Calculated properties

## MgK2ZnH5F (I4mm)
DFT (LDA) results
remark: doubtful: it includes the strain energy of another functional's geometry
alloy formation enthalpy from the Fm-3m parent compounds MgK₂ZnF₆ and MgK₂ZnH₆: -6.745 meV atom⁻¹

## MgK2ZnH2F4 (I4/mmm)
PET-MAD-S 1.6 (machine-learned potential) results
remark: doubtful: the cell and its end members may not have kept one structure
alloy formation enthalpy from the Fm-3m parent compounds MgK₂ZnF₆ and MgK₂ZnH₆: -34.80 meV atom⁻¹